DFT-PBEsol run on trigonal Te (P3121) (remark: doubtful) finished: mean distance to the nearest neighbour = 2.904 Å, shortest distance between two atoms = 2.904 Å
DFT-PBE run on AgCo (R-3m), (10-10) face, 5.5 Å film finished: mean distance to the nearest neighbour = 2.491 Å, distance between the film's outermost nuclei = 4.960 Å, shortest distance between two atoms = 2.310 Å